At the r²SCAN on r²SCAN+rVV10 geometries level, a C atom (bonded to H, O and 2 C) of intact adsorbed iPrOH on bare (001) surface of C54-TiSi2 (adsorbed at an areal density of 0.64/nm²) (remark: the thin slab distorts; the surface is metastable, as it has a lower form) shows an initial-state Bader charge of C (no core hole) of 0.45 e, a final-state Bader charge of C, including the core-hole charge of -0.61 e and an increase in the adsorbate's Bader electron population with the core hole (an overestimate of the charge transfer) of 0.44.
According to r2SCAN, wurtzite AlN with Mg on 37.5% of the cation sites and W on 12.5% of the cation sites (stress-free, one quasi-random Al24Mg18W6N48 cell) (remark: not checked against measurements) has a lattice constant a of 3.272 Å and a c-axis lattice constant of 5.018 Å.
According to r²SCAN with semicore states, an O atom (bonded to 1 In and 2 Ga at 1.84 to 2.24 Å) in amorphous In-Ga-Zn oxide (In:Ga:Zn = 2:2:1) (defect-free, quenched sample 8) (remark: such values missed their lab check; a learned potential made the glass) has a C_Q(¹⁷O) of -4.74 MHz.
According to r²SCAN+rVV10, antimony cluster containing 6 atoms, supported on ruthenium(0001) (most stable flat-lying geometry) has a minimum Sb-Sb interatomic distance in the cluster of 3.07 Å, a shortest adsorbate–Ru(surface) distance of 2.55 Å, an overall charge state of the cluster from Bader charge analysis of 1.08 e, a cluster-projected net spin moment, Hirshfeld scheme of 0.0 Bohr magnetons and an E_adh, frozen free-cluster reference (positive = bound) of 21.29 eV.
According to r²SCAN+rVV10, Mo(110) under 1.5% of biaxial compression has a d-band center position of Mo in the first atomic layer, with EF as zero of -0.24 eV.
At the HSE06 (partly with r²SCAN force constants) + T-matrix and Boltzmann transport level, a Bi substitutional in diamond cubic Si (Fd-3m, #227) (1E20 defects/cc, defect charge +1, free-carrier scattering off) (remark: the same calculation in r2SCAN missed its lab check on dopants that give free carriers; from a small supercell, whose images affect the defect strongly) shows a mean rate of pure mass-difference scattering of phonons by defects at 1 THz of 1.5 ns⁻¹, a mean rate of pure mass-difference scattering of phonons by defects at 1.5 THz of 15 ns⁻¹, a mean rate of pure mass-difference scattering of phonons by defects at 2 THz of 210 ns⁻¹, a mean rate of pure mass-difference scattering of phonons by defects at 3 THz of 130 ns⁻¹, a mean rate of pure mass-difference scattering of phonons by defects at 4 THz of 75 ns⁻¹ and a mean rate of pure mass-difference scattering of phonons by defects at 6 THz of 75 ns⁻¹.
At the optB88-vdW//rev-vdW-DF2 level, the CCH2CH2CHCCH2CHC + O → CCH2CH2CCCH2CHC + OH reaction with all species adsorbed on Ir(211) (remark: not checked against measurements) shows a ΔE_rxn (species adsorbed separately) of -0.31 eV.
According to transition-state theory on r²SCAN+rVV10, the reaction [C4H9O3P]H* + Hf(NEtMe)4 → [C4H9O3P]Hf(NEtMe)3* + HNEtMe (Hf(NEtMe)4 = tetrakis(ethylmethylamido)hafnium) at a full inhibitor layer of butylphosphonic acid (bound by BuPO3H2 → PC4H10O3* + ½ H2; 5.4 per nm²), less one molecule per cell, on clean (111) surface of copper (supercell area 1.48 nm², p_gas = 10 Pa) (remark: not checked against measurements; an unconfirmed saddle; the reference layer relaxed to a lower form; with estimated vibrations) has an Arrhenius activation energy Ea with the adsorbed state as initial state, T = 250 °C of 1.44 eV, a log10 of the frequency factor for reaction of the adsorbed molecule in s⁻¹ at 250 °C of 10.9, a log10 of the forward rate constant from the adsorbed state (s⁻¹) at 250 °C of -3.0 and a base-10 logarithm of the reactive sticking coefficient, 250 °C of -18.5.
According to RPBE at r²SCAN's lattice, C on O's site next to Si on Hf's site in monoclinic HfO2 (P21/c) (charge +3, at a 3-fold site of O, C1 symmetry) has a minimum C-O bond distance at the defect site of 1.336 Å and an interatomic distance d_Si–O from the defect Si, averaged over 2 adjacent O atoms of 1.751 Å.
According to r²SCAN+rVV10, a 5-atom Ni cluster on α-cristobalite SiO2(101) with 4.9 F per nm² (lowest form found, unreacted with the surface) (remark: this method missed its lab check) has a formation energy per metal atom (reference: bulk metal) of 2.35 eV and a cluster binding energy per atom with respect to atoms in vacuum (> 0 if bound) of 2.50 eV.
At the LAK ΔSCF on r²SCAN geometries level, amorphous InGaZnO_x (In/Ga/Zn molar ratio 4/2/3) (pristine, quenched model 3) (remark: such values missed their lab check; a learned potential made the glass) shows a Δ(ΔBE) vs. crystalline In2O3 (mean O 1s BE minus mean In 3d BE) of 0.16 eV, a shift of the average ΔBE (O 1s − Ga 2p) from its value in crystalline β-Ga2O3 of -0.19 eV and a Δ(ΔBE) vs. crystalline ZnO (mean O 1s BE minus mean Zn 2p BE) of -0.19 eV.
At the PBEsol level, LuCuSn (P63/mmc) (r2SCAN structure) shows a Fermi velocity averaged over the Fermi surface of 6.08 ×10⁵ m/s.
At the ωB97M-V//ωB97X-D3(BJ) level, gaseous Rh(CH3NC(CH2)NCH3)(CO)2 shows a 2S + 1 of the lowest-energy spin state of 2.
According to HSE06 (partly with r²SCAN force constants) + T-matrix and Boltzmann transport, interstitial N in cubic diamond (C) (1E20 defects/cc, defect charge +1, free-carrier scattering off) (remark: the same calculation in r2SCAN missed its lab check on dopants that give free carriers; from a small supercell, whose images affect the defect strongly) has a κ_lat at 300 K with defect-induced IFC changes alone (defect mass set to zero) of 614 W/m·K.
According to harmonic transition-state theory on optB88-vdW//rev-vdW-DF2, the reaction HMe-amd* → Me-amd* + H* on Ni-terminated δ-Ni2Si(100) (axes b < a < c) (HMe-amd: N,N'-dimethylacetamidine, Me-amd: N,N'-dimethylacetamidinate) (remark: the same calculation in rev-vdW-DF2 missed its lab check on barriers) has a log₁₀ of the forward rate constant kf (s⁻¹) at 200 °C of 4.6, a log₁₀ of the forward rate constant kf (s⁻¹) at 300 °C of 6.1, a log₁₀ of the forward rate constant kf (s⁻¹) at 400 °C of 7.2, a common logarithm of the rate constant of the back reaction in s⁻¹ per site, at 300 °C and unit coverages of 5.5 and a reactive sticking coefficient at 300 °C (log10) of 0.0.
According to HSE06 on r²SCAN geometries, a Zn atom (bonded to 4 O at 1.94 to 2.03 Å) in amorphous GaZnO_x (Ga/Zn = 2/1) (pristine, quenched model 2) (remark: such values missed their lab check; a learned potential made the glass) has a ⁶⁷Zn NQCC (C_Q) of 28.7 MHz.
According to HSE06-D3(BJ)//r²SCAN+rVV10, the reaction AlCl3(PMe3)2* + 3 H* (on O) → Al vacancy holding 3 H + AlCl3(PMe3)2(g) at a top Al atom (originally bonded to 3 O) on pristine α-Al2O3(0001) (1.37 nm² surface cell) (remark: not checked against measurements; a state may be metastable) has an energy required for desorption of the etch product of 2.78 eV.
According to B3LYP-D4/C-PCM, the first transition state in the aqueous oxidation of the Si-Si bond of SiH2(SiH3)-SiH3 (a cluster model of silicon) by H2O2 with NH3 (3 further explicit waters, etchant at 1 mol/L, its parts already together, multistep oxidation; at this point: Si-O forms and H transfer) has a Si-Si bond distance (bond to the leaving group) of 2.343 Å, an imag. freq. (abs. value) of 85 cm-1, a d(Si–O) of the forming bond of 2.305 Å and an angle of the bond being formed to the leaving-group bond of 85 deg.
At the r²SCAN+rVV10 level, ethanethiol adsorbed on amorphous Si3N4 film surface with NH2 and NH site densities of 4.3 and 4.3 nm⁻², respectively (1.16 nm² supercell) (remark: one patch of a glass that a learned potential made; the slab has a lower form) shows a shortest adsorbate–surface H–N distance (H of the adsorbate, N of the surface) of 2.01 Å, a shortest adsorbate–surface S–H distance (S of the adsorbate, H of the surface) of 2.49 Å and a Q_Bader(adsorbate) of -0.04 e.
According to r2SCAN, an O atom (neighbours Ga at 1.82 Å (which has 4 O), Ga at 1.84 Å (4 O), In at 2.23 Å (6 O); 2.35 Å from the defect) at interstitial H (charge -1; as H on metal; nearest metals Ga at 1.6 Å, Zn at 2.0 Å, Ga at 2.7 Å, Ga at 2.8 Å and Zn at 3.0 Å) in amorphous InGaZnO4 quenched at 3 K/ps (remark: such values missed their lab check; a learned potential made the glass; usually not the lowest form at this charge) has a C_Q(¹⁷O) of 4.37 MHz and a ηQ of 0.61.
At the r²SCAN+rVV10 level, one triplet O2 molecule in amorphous SiOCN with 11% H (modelled as Si40O40N18C10H14) (at one cell's bottleneck, in a ring of 9 Si, 2 C, 4 N and 3 O atoms, centred 1.97 Å from the nearest atom of the undisturbed glass, closest contact O to H 2.37 Å, at the transition state) (remark: the glass is a bond-switching model; the search can miss sites where the gas takes an electron or reacts) shows a highest harmonic normal-mode frequency of the gas species with the glass network fixed of 1570 cm-1, a rigid-host harmonic frequency ω of guest mode 2 (in descending order of frequency) of 260 cm-1, a 3rd highest harmonic normal-mode frequency of the gas species with the glass network fixed of 240 cm-1, a harmonic wavenumber ν̃ of the 4th highest guest mode in a rigid glass matrix of 160 cm-1 and a harmonic wavenumber ν̃ of the 5th highest guest mode in a rigid glass matrix of 110 cm-1.
At the ωB97M-V//ωB97X-D3(BJ) level, the gas-phase ion-pair formation e⁻ + AuMe(CO) → AuMe⁻ + CO⁺ + e⁻ (remark: not checked against measurements) shows a thermodynamic threshold (T = 0 K) of 15.07 eV.
At the ωB97X-D3(BJ) level, gaseous Ru(NH2NH)(EtCp) shows an electric dipole moment of 2.65 D.
According to HSE06 on r²SCAN geometries, a Ga atom (neighbours O at 1.83, 1.83 and 1.85 Å; H at 1.64 Å; nearest metal In at 3.09 Å; 1.64 Å from the defect) at an O vacancy holding one H (charge +1; as H on metal; the missing O was bonded to 1 In, 1 Ga and 1 Zn; nearest metals Ga at 1.7 Å, Zn at 1.9 Å, In at 2.9 Å, Zn at 3.5 Å and Ga at 3.5 Å) in amorphous InGaZnO_x (In/Ga/Zn molar ratio 1/2/1) (remark: such values missed their lab check; a learned potential made the glass; includes a lasting rearrangement of the glass) has a ⁷¹Ga quadrupole coupling constant (C_Q) of 4.0 MHz and a ηQ of 0.56.
At the PBE0-D3(BJ) level, the gas-phase reaction Ti(NMe2)3(OPh) → Ti(NMe2)3 + OPh (remark: not checked against measurements) shows a bond dissociation enthalpy, ΔH_298 of 370.4 kJ mol⁻¹ and a ΔS(298 K, 1 bar) for the reaction of 181 J/(mol K).
According to r2SCAN, InGaZnO4 (space group R3m) with 6.25% Zr substitution on the In sublattice (7.7×10²⁰ cm⁻³) (crystalline, Ga and Zn in distinct layers, ordered neutral dopants, lattice constants fixed at pristine r2SCAN values, SOC neglected) (remark: not checked against measurements) has a computed Eg (undoped host) of 1.746 eV.
At the PBE0-D3(BJ) on r²SCAN+rVV10 geometries level, the reaction Si-C + HF → Si-F + H-C of one molecule with one Si-C bond in Si32C16O48H32 model of organosilicate glass (SiCOH) in which one bridge in four is CH2 (at one 1.85 Å Si–C linkage selected for a low-energy saddle point, target Si bonded to 2 O and 2 C, leaving C to 2 H and 2 Si, with Si–C–X angles of 107°, 108° and 120°) (remark: barely checked against measurements; the glass is a bond-switching model; probably about 0.2 eV too low, to judge by coupled cluster on molecules) shows a relative TS energy ΔETS (w.r.t. the gas-phase reactant and guest-free glass) of 1.22 eV and an energy barrier relative to the most stable pre-reaction complex at the bond of 1.68 eV.
At the r²SCAN + Boltzmann transport level, ideal flat Si-terminated TiSi(100) surface in the FeB-type phase, free of adsorbates (terminated with the top layer 0.57 Å above the next ((Si)) layer, (1×1) surface cell) (remark: this method missed its lab check on pure metals) shows a surface diffuseness 1 − p (0 = fully specular) of 0.314, a resistivity increase due to surface scattering times film thickness, per surface, for thick films, averaged over the direction of current flow of 17.77 μΩ cm nm, a dρ/d(1/t) per surface in the thick-film limit, J ∥ [010] of 19.96 μΩ cm nm, a dρ/d(1/t) per surface in the thick-film limit, J ∥ [001] of 15.68 μΩ cm nm, a diffuse scattering fraction 1 - p before relaxation (0 for specular scattering) of 0.296 and a dρ/d(1/t) per surface in the thick-film limit for specularity parameter p = 0 of 56.52 μΩ cm nm.
At the scalar-relativistic r²SCAN level, the Zn + Re system (two neutral atoms in free space) (lowest-lying state found, unrestricted orbitals) shows a number of excess majority-spin electrons at a distance of 0.8 Å of 1, a number of excess majority-spin electrons at a distance of 0.9 Å of 1, a number of excess majority-spin electrons at a distance of 1 Å of 1, a number of excess majority-spin electrons at a distance of 1.1 Å of 1, a number of excess majority-spin electrons at a distance of 1.2 Å of 1 and a number of excess majority-spin electrons at a distance of 1.3 Å of 1.
At the harmonic transition-state theory on rev-vdW-DF2 level, AlH(CH3)2Cl(ads) + TiCl3(ads) → Ti(CH3)Cl3(ads) + AlH(CH3)Cl(ads) on Al-terminated γ-TiAl(110) (remark: this method missed its lab check on barriers; a bond is so stretched that an adsorbate may be little more than its pieces) shows a base-10 logarithm of the per-site forward rate constant in s⁻¹ at 200 °C and unit coverages of 5.5, a base-10 logarithm of the per-site forward rate constant in s⁻¹ at 300 °C and unit coverages of 6.7 and a base-10 logarithm of the per-site forward rate constant in s⁻¹ at 400 °C and unit coverages of 7.5.
At the r²SCAN-D4/SMD//B3LYP-D4 level, the cleavage of the Ga–P bond by HBr in water for the Ga(OH)2(H2O)-PH2 cluster model of GaP (with 3 extra waters treated explicitly, 1 mol L⁻¹ preassembled etchant, metal first coordinates the incoming group) (remark: this method missed its lab check; the metal has fewer neighbors than in many solids, so may react far more easily than its film; the metal may hold too few waters; ωB97M-V's barriers on metals are below measured ones) shows a largest free energy barrier at 25 °C measured from the reactants or any preceding minimum of 55.5 kJ mol⁻¹ and a log10(k_Eyring/s⁻¹) per bond at 25 °C with 1 mol/L pre-associated etchant of 3.1.
According to CCSD(T)//ωB97X-D3(BJ), the gas-phase dissociation Zr(OtBu) → Zr + OtBu (remark: not checked against measurements; an atom's spin-orbit lowering may be too small) has a bond cleavage energy at 0 K of 5.12 eV.